DFT results

an O vacancy near the interface of amorphous Al2O3 on ZnO(11-20), 1.7 Å into the amorphous Al2O3 from interface 1, at a site bonded to 3 Al / HISS (remark: one site in one model; one charge is only metastable; a nearby site is lower; a lower state of another sort isn't counted; a lower structure may be missing; the same calculation in HSE06 missed its lab check) / +2/+1 trap level above the ZnO valence band edge 4.14 eV / +2/0 trap level above the ZnO valence band edge 3.86 eV